| Compound | Space group | Functional | Debye characteristic temperature from elastic data [K] |
|---|---|---|---|
| RhNiAl2 | P4/mmm | DFT-PBEsol | 495.3 |
| orthorhombic Zr₄CN₃ | #47 | DFT-r2SCAN | 697.8 |
| SrHg3F8 | Pm-3m | DFT-PBEsol | 195.9 |
| La3In2 | Immm | DFT-PBEsol | 186.4 |
| tetragonal KGaO₂ | #122 | DFT-PBEsol | 364.7 |
| trigonal InAl₃P₃Sb | #156 | rVV10 | 363.5 |
| CaScSe2 | P4/mmm | DFT-r2SCAN | 371.6 |
| cubic V₂MoFe | #216 | DFT-PBEsol | 489.1 |
| tetragonal NiCu₂Si | #119 | DFT-r2SCAN | 382.2 |
| CdZn4Te5 | P3m1 | DFT-PBEsol | 205.6 |
| rhombohedral Mg₂SnGeO₆ | #146 | MACE-MPA-0 (machine-learned potential) | 593.0 |
| Y2RuSi | P4/mmm | DFT-PBEsol | 311.2 |
| trigonal ScHfNbO₆ | #163 | DFT-PBEsol | 535.8 |
| cubic MgZrPdAg | #216 | DFT-PBEsol | 270.9 |
| Sc2HfO4 | Cmmm | DFT-PBEsol | 525.4 |
| orthorhombic GaAsO₄ | #65 | DFT-r2SCAN | 710.2 |